According to r2SCAN, a V_C[0] center in tetragonal YC₂ [I4/mmm] (C-rich conditions) has a formation energy before geometry optimization of 1.59 eV.
At the r2SCAN level, a (011)-oriented W₂NiB₂ surface [Immm] (a half-occupied layer of Ni termination above WB) shows a half the trace of the surface stress tensor (tensile positive) of 4.4 N/m.
According to r2SCAN with HSE06 band edges, a F_O center in HP-clinoenstatite MgSiO₃ (8f position, fractional coordinates 0.12, 0.27, 0.13, synthesis conditions most favouring the defect) has an energy of defect formation with the Fermi level at the gap centre of 0.64 eV.
At the r2SCAN+rVV10 with HSE06 band edges level, interstitial H in AgGaTe2 [I-42d] (in the growth that favours it most) shows a formation energy (charge +1, Fermi level at VBM) of 1.28 eV and a formation energy (charge -1, Fermi level at VBM) of 2.57 eV.
According to r2SCAN+rVV10 with HSE06 band edges, a Eu_Hg center in BaHgSe₂ [Pmc2₁] (2b position, fractional coordinates 0.5, 0.14, 0.51) has a (1+/0) defect level above the top of the valence band of 0.60 eV and a (1+/0) defect level below the bottom of the conduction band of 0.96 eV.
According to HSE06, a (001)-oriented Sr₃WO₆ surface [P2₁/c] (O termination above O and SrW, from the bulk band edges) has an E_vac − E_VBM of 6.3 eV.
At the r2SCAN level, a random alloy of Mn3.75V1.25SiB2 [I4/mcm] shows a mean absolute spin magnetic moment within Mn atomic spheres of 2.10 Bohr magnetons, a mean absolute spin magnetic moment within V atomic spheres of 0.37 Bohr magnetons, a mean absolute spin magnetic moment within Si atomic spheres of 0.10 Bohr magnetons and a mean absolute spin magnetic moment within B atomic spheres of 0.11 Bohr magnetons.
According to r2SCAN+rVV10 with HSE06 band edges, Co on Ta's site in Rb2CuTaSe4 [Fddd] (in the growth that favours it most) (remark: further charges may be stable) has a formation energy (charge +1, Fermi level at VBM) of 0.91 eV, a formation energy (charge 0, Fermi level at VBM) of 1.13 eV, a formation energy (charge -1, Fermi level at VBM) of 2.43 eV, a formation energy (charge -2, Fermi level at VBM) of 4.74 eV and a formation energy (charge -3, Fermi level at VBM) of 7.95 eV.